First-principles data

* the aqueous cleavage of the Ge-Ge bond of Ge(GeH3)(OH)2-GeH3 (a cluster model of germanium) by HF with HCl, 3 further explicit waters, etchant at 1 mol/L, its parts already together, associative path: LC-ωPBE-D3(BJ)/SMD//B3LYP-D4 (remark: this method missed its lab check; ωB97M-V's barriers for Ge and SiGe are far above those from measured etch rates) Gibbs energy barrier at 25 °C (largest rise from the reactants or any minimum reached first) 157.9 kJ/mol, log10 of the Eyring rate per bond in s⁻¹ (25 °C, 1 mol/L of preassociated etchant) -14.9
* monoclinic (P21/c) HfO2 with Gd on 3.12% of the cation sites and F on 1.56% of the anion sites, stress-free, one quasi-random Hf31GdO63F cell: r2SCAN (remark: not checked against measurements) mean optical permittivity 4.51
* Pt (Fm-3m, cubic), unsupported (111) film with a thickness of 1.13 nm, made, 5 atomic layers: PBEsol + non-self-consistent spin-orbit coupling density of states at the Fermi level 1.97 states/(eV atom)
* the gas-phase reaction NbBr4 → NbBr3 + Br: CCSD(T)//PBE0-D3(BJ) (remark: not checked against measurements) bond dissociation enthalpy at 298 K 336.5 kJ/mol
* amorphous In-Ga-Zn-O (In:Ga:Zn = 1:3:2), O atom (neighbours Zn at 1.97 Å (which has 4 O), In at 2.06 Å (4 O), In at 2.08 Å (5 O); 2.55 Å from the defect) at interstitial H (charge -1; as H on metal; nearest metals Ga at 1.5 Å, Zn at 2.5 Å, In at 2.5 Å, Ga at 3.0 Å and Zn at 3.4 Å): LAK ΔSCF on r2SCAN geometries (remark: not checked against measurements; a learned potential made the glass; usually not the lowest form at this charge; without the cell's charged background, about 0.2 eV higher per unit of positive charge) core-level O 1s binding-energy shift (relative to its element's mean in the defect-free film) -0.98 eV
* dissociative electron capture by gaseous PtCl3 to give PtCl2⁻ and atomic chlorine: PBE0-D3(BJ)//ωB97X-D3(BJ) (remark: not checked against measurements) thermochemical threshold energy at 0 K -1.49 eV
* the reaction Cu(P(CH3)3)(acac)(g) + 34 Al(CH3)2Cl(g) → CuAl2(s) + 15 AlH(CH3)2(g) + 17 Al(CH3)Cl2(g) + P(CH3)3(g) + CH2CCHCCH(g) + 3/2 C2H2(g) + 2 CO(g) + 16 CH3(g), acac: acetylacetonate: r2SCAN+rVV10//rev-vdW-DF2 (remark: this method missed its lab check, putting depositions too far uphill) electronic reaction energy 49.92 eV, reaction free energy with each gas at 1 bar (200 °C) 34.31 eV, reaction free energy with each gas at 1 bar (300 °C) 31.79 eV, reaction free energy with each gas at 1 bar (400 °C) 29.25 eV
* gas-phase dissociation InMe2Br → InMe2 + Br: ωB97M-V//ωB97X-D3(BJ) (remark: not checked against measurements) bond dissociation energy at 0 K 3.76 eV
* amorphous In-Ga-Zn-O (In:Ga:Zn = 1:2:1), Ga atom (neighbours O at 1.87, 1.94, 2.00, 2.00 and 2.03 Å; nearest metal Ga at 2.95 Å; 1.85 Å from the defect) at an O vacancy (charge +1; the missing O was bonded to 3 Ga; nearest metals Ga at 1.8 Å, Ga at 1.9 Å, Ga at 2.1 Å, Zn at 2.7 Å and Ga at 3.6 Å): LAK on r2SCAN geometries (remark: a learned potential made the glass; this form is never the stable one in HSE06) net s spin on the atom (in its PAW sphere) 0.001 electrons, net p spin on the atom (in its PAW sphere) 0.007 electrons, net d spin on the atom (in its PAW sphere) 0.009 electrons
* uncovered (0001) face of ruthenium, C atom (bonded to 3 H and C) of intact adsorbed EtI, coverage 0.99 per nm²: r2SCAN ΔSCF on r2SCAN+rVV10 geometries (remark: its lab check passed, but had no case like this; at best metastable, as a reacted form is lower) core-level C 1s binding energy (from the Fermi level, calibrated to one measured line) 284.83 eV
* AlH(CH3)* dissociation to Al(CH3)* + H* on the RhAl(110) surface exposing both Al and Rh: harmonic transition-state theory on optB88-vdW//rev-vdW-DF2 (remark: the same calculation in rev-vdW-DF2 missed its lab check on barriers) log10 of the backward rate constant in s⁻¹ (300 °C, per site at unit coverages) 12.4
* perovskite SrTiO3 with 1 Ca for Sr in 8 formula units, stress-free, space group P1, pseudocubic axes a ≤ b ≤ c: r2SCAN+rVV10 (remark: not checked against measurements; functionals disagree on whether it's polar; the cell is polar, so this may be a frozen ferroelectric's response; omits the quantum motion that keeps real SrTiO3 non-polar; includes local shifts around the defects) ionic polarization from formal charges 8.8 μC/cm²
* a free-standing (100) film of 8 cation layers cut from tetragonal (P42/nmc) Hf0.5Zr0.5O2, indexed on a 3.6 × 3.6 × 5.2 Å cell, Hf and Zr in alternate planes, with 1 H2O taken up on each face per 37 Å² cell: one-shot HSE06 on r2SCAN+rVV10 orbitals and geometries (remark: not checked against measurements) energy of the crystal that it was cut from relative to the bulk monoclinic (P21/c) phase 125.5 meV per cation
* gaseous Ni(OAc)2, name: bis(acetato)nickel: ωB97M-V without VV10//ωB97X-D3(BJ) (remark: not checked against measurements; a ground state's spin is unsure) mean static electronic polarizability 12.4 Å³
* a-InGaZnO4 containing one V_O (cooling rate = 270 K/ps), Fermi level at the conduction band minimum, against ½O2: HSE06 (relaxed in HSE06) (remark: a learned potential made the glass; not checked against measurements; some of its traps are shallow in r2SCAN, and may ionise in a larger cell) standard deviation over sites of the formation energy (charge 0) 0.45 eV
* ZnO, zinc vacancy, charge +1, spin 3/2, about C3v symmetry, nucleus: O with 3 Zn at 1.91 Å, 3.41 Å from the atom with the most spin: DD-PBE0 on HSE06 geometries isotropic ¹⁷O hyperfine coupling a -6.93 MHz, axial ¹⁷O hyperfine coupling b (A∥ = a + 2b) -6.27 MHz, quadrupole coupling eQVzz/h of ¹⁷O 0.83 MHz, net spin on the atom (in its Voronoi cell) 0.130 electrons
* monoclinic (P21/c) ZrO2 with Sc on 6.25% of the cation sites and compensating vacancies on 1.56% of the O sites, clamped to the polar phase's (001) plane at +2% biaxial strain, in its own lowest orientation, one quasi-random Zr30Sc2O63 cell: HSE06 on r2SCAN+rVV10 geometries (remark: not checked against measurements) highest filled level relative to the polar Pca21 film's (aligned at the anions) 0.07 eV, lowest empty level relative to the polar Pca21 film's (aligned at the anions) 0.08 eV
* NiSi2P3 (Imm2, orthorhombic), r2SCAN structure, axes a < c < b: r2SCAN + Boltzmann transport with a constant mean free path (remark: this method missed its lab check; so anisotropic that a polycrystal's value can lie far from the mean) apparent carrier density from the size of the mean Hall coefficient at 295 K 0.320 ×10²² cm⁻³, Hall mobility at 295 K per nm of mean free path 5.57 cm²/(V s)
* fluorinated (0001)-oriented alpha-phase Al2O3, fluorine areal density 10.2×10¹⁴ cm⁻², reaction AlH* + F* + SiH4(g) → AlH2* + SiH3F(g) at a top Al atom (originally bonded to 3 F and 3 O), in a rebuilt form of the surface, 1.37 nm² cell: RPBE//r2SCAN+rVV10 (remark: not checked against measurements; a state may be metastable; the starting site has a lower form; the surface has many rebuilt forms, and lower ones may exist) reaction energy of the ligand's uptake 1.12 eV
* isolated system of one neutral manganese atom and one neutral nickel atom, lowest electronic state found, spin-unrestricted: scalar-relativistic r2SCAN expectation value of S² (2 Å apart) 8.93
* amorphous In-Ga-Zn-O (In:Ga:Zn = 4:1:1), In atom (bonded to 6 O; 3.92 Å from the defect) at interstitial H (charge +1; as a hydroxyl; nearest metals Zn at 2.2 Å, Zn at 2.3 Å, In at 2.7 Å, In at 2.7 Å and In at 2.8 Å): LAK on r2SCAN geometries (remark: such values missed their lab check, which had only other elements; a learned potential made the glass; includes a lasting rearrangement of the glass; the sign means little, as η is near 1) quadrupole coupling C_Q of ¹¹⁵In 168 MHz
* single W atom on freestanding InSe monolayer with one Se vacancy in the top Se layer: RPBE on r2SCAN+rVV10 geometries (remark: not checked against measurements; may not be converged; a trap on the path costs more to leave; from below, a trap on the path costs more to leave; the highest hop lies on one face, not in the crossing; assumes that the spin changes freely; leaving the opening costs more) barrier to pass through the sheet from where it lands (from above) 0.39 eV, barrier to pass through the sheet from where it lands (from below) 0.15 eV
* O vacancy near an interface of the HfO2/SiO2/Si(110) stack, 0.3 Å into the amorphous SiO2 from interface 1, the upper (110) face of Si against SiO2, total charge 0, reaction: Si-Si + H2 → Si-H + H-Si: r2SCAN + harmonic transition-state theory (remark: one path at one site in one model; only H's modes are counted; no tunnelling; not checked against measurements) kinetic isotope effect on the forward rate, hydrogen over deuterium (at 125 °C) 1.5, kinetic isotope effect on the forward rate, hydrogen over deuterium (at 400 °C) 1.6, kinetic isotope effect on the reverse rate, hydrogen over deuterium (at 125 °C) 1.7, kinetic isotope effect on the reverse rate, hydrogen over deuterium (at 400 °C) 1.4
* a-Si3N4 slab terminated by NH2 (4.3 nm⁻²) and NH (4.3 nm⁻²), reaction N-H* + MoO2Cl2 → N-MoO2Cl* + HCl at a full inhibitor layer of hexafluoroacetylacetone (enol) (bound by Hhfac + NH2* → C5HO2F6* + NH3; 1.7 per nm²), less one molecule per cell,, 1.16 nm² cell: r2SCAN+rVV10 (remark: not checked against measurements; from a constrained structure, not a true saddle; its edge-sharing tetrahedra may be unusually reactive; one patch of a glass that a learned potential made; the slab has a lower form) transition-state energy (relative to the separated reactants) -0.07 eV, activation barrier (from the adsorbed state) 1.13 eV